Computed values

* ordered Cd₀.₂Mg₀.₈O [I4̄m2, #119], biaxially strained by -2.4% in the (001) plane: DFT (LDA) (remark: doubtful) orientationally averaged effective hole mass (harmonic average) 1.329 m_e
* InAlO3 [R32], +0.5% biaxial strain in the (0001) plane: DFT-PBEsol (remark: doubtful) orientationally averaged effective hole mass (harmonic average) 1.761 m_e
* AlTaC₂ [P6₃mc, #186]: DFT-r2SCAN orientationally averaged effective hole mass (harmonic average) 0.699 m_e
* Sn2GeSiO8 [C2/m]: DFT-PBEsol orientationally averaged effective hole mass (harmonic average) 1.393 m_e, energy relative to the P2/m ordering -14.19 meV per atom
* Al₃B₅N₈ [Pmm2, #25]: rev-vdW-DF2 (remark: doubtful) orientationally averaged effective hole mass (harmonic average) 1.065 m_e
* NaLaZr₂O₆ [I4̄2m, #121]: DFT-PBE orientationally averaged effective hole mass (harmonic average) 1.278 m_e
* Ca3ZnSe4 [Pm-3m]: mBJ orientationally averaged effective hole mass (harmonic average) 0.322 m_e
* calcium carbonate (CaCO₃) [Pnma, #62]: DFT (LDA) (remark: doubtful) orientationally averaged effective hole mass (harmonic average) 2.578 m_e
* anatase titanium dioxide, biaxially strained by +1.5% in the (100) plane: mBJ orientationally averaged effective hole mass (harmonic average) 1.991 m_e; vs expt.: unstrained TiO2 (anatase, I41/amd): hole mass 0.8 m_e
* boron nitride (BN) [P6̄m2, #187], biaxially strained by -1% in the (0001) plane: rev-vdW-DF2 (remark: doubtful) orientationally averaged effective hole mass (harmonic average) 0.901 m_e
* ordered In₀.₂₅Ga₀.₇₅N [P3m1, #156], -3% uniaxial deformation along [0001], cell otherwise fixed: mBJ orientationally averaged effective hole mass (harmonic average) 0.747 m_e
* Y₂HfTiO₇ [Cm, #8], under an applied pressure of 5 GPa: DFT-PBE (remark: doubtful) orientationally averaged effective hole mass (harmonic average) 3.224 m_e
* ordered Sc₀.₈Ga₀.₂N [R3̄m, #166]: DFT-PBEsol (remark: doubtful: the gap is so narrow that the bands may be inverted) orientationally averaged effective hole mass (harmonic average) 0.620 m_e
* LaYAl2O6 [Imm2]: DFT-r2SCAN (remark: doubtful) orientationally averaged effective hole mass (harmonic average) 1.049 m_e
* paraelectric lithium niobate: mBJ orientationally averaged effective hole mass (harmonic average) 2.286 m_e
* vacancy-ordered double perovskite cesium hexachlorostannate [Fm3̄m, #225], biaxially strained by -1.2% in the (001) plane: DFT-r2SCAN (remark: doubtful) orientationally averaged effective hole mass (harmonic average) 1.792 m_e
* SrPbHfTiO₆ [I4̄, #82], biaxially strained by -2% in the (100) plane: DFT-PBEsol (remark: doubtful) orientationally averaged effective hole mass (harmonic average) 1.229 m_e
* Hf₂TiSiO₈ [I4̄m2, #119], +2.4% shear, axes [110] and [001]: DFT-PBEsol orientationally averaged effective hole mass (harmonic average) 5.226 m_e, energy difference ΔE with respect to the unstrained lattice 1.205 meV per atom, shear stress τ 1.414 GPa
* CaCuV4O12 [P-1]: DFT-PBE (remark: doubtful) orientationally averaged effective hole mass (harmonic average) 3.914 m_e
* NaBiSSe [I4₁md, #109], (110)-plane biaxial strain: -1.5%, cell clamped out of plane: DFT-PBEsol orientationally averaged effective hole mass (harmonic average) 0.119 m_e, energy difference ΔE with respect to the unstrained lattice 4.008 meV per atom, mean biaxial stress (tension positive) -1.620 GPa
* VBrCl [Cm, #8]: PBE+D3(BJ) orientationally averaged effective hole mass (harmonic average) 2.514 m_e, max. atomic spin moment ms 2.324 Bohr magnetons
* Sr₂BiNbO₆ [Pmm2, #25], under an applied pressure of 12 GPa: DFT-PBEsol (remark: doubtful: the gap is so narrow that the bands may be inverted) orientationally averaged effective hole mass (harmonic average) 0.387 m_e
* cubic CaTiO3 [Pm-3m]: rSCAN (remark: doubtful) orientationally averaged effective hole mass (harmonic average) 1.147 m_e
* Cu₂GaAlO₄ [P3̄m1, #164]: DFT (LDA) (remark: doubtful) orientationally averaged effective hole mass (harmonic average) 4.174 m_e
* YScAl₂N₄ [Pmm2, #25], biaxially strained by -1.5% in the (100) plane: LAK orientationally averaged effective hole mass (harmonic average) 0.497 m_e
* Sc₅InN₆ [P2/m, #10], biaxially strained by +0.8% in the (001) plane: DFT-PBE orientationally averaged effective hole mass (harmonic average) 0.449 m_e, energy difference ΔE with respect to the unstrained lattice 2.069 meV per atom, mean biaxial stress (tension positive) 3.496 GPa
* SrAl2B2O7 [R32], on the lattice of BaAl2B2O7: DFT (LDA) (remark: doubtful) orientationally averaged effective hole mass (harmonic average) 4.677 m_e
* K₃InF₆ [Fm3̄m, #225]: DFT-r2SCAN orientationally averaged effective hole mass (harmonic average) 2.104 m_e
* ordered Mg₀.₂₅Zn₀.₇₅O [P3m1, #156], biaxially strained by -1.5% in the (101̄0) plane: vdW-DF-C09 orientationally averaged effective hole mass (harmonic average) 0.828 m_e
* β-tin monosulfide [Cmcm, #63]: DFT (LDA) (remark: doubtful: the gap is so narrow that the bands may be inverted) orientationally averaged effective hole mass (harmonic average) 0.115 m_e; vs expt.: SnS (orthorhombic, Pnma): hole mass 0.95 m_e (density-of-states)
* SrTi₂GeO₆ [P4/mmm, #123]: DFT (LDA) (remark: doubtful) orientationally averaged effective hole mass (harmonic average) 1.266 m_e
* In₂GaAl₂N₅ [R3m, #160]: DFT-r2SCAN orientationally averaged effective hole mass (harmonic average) 0.534 m_e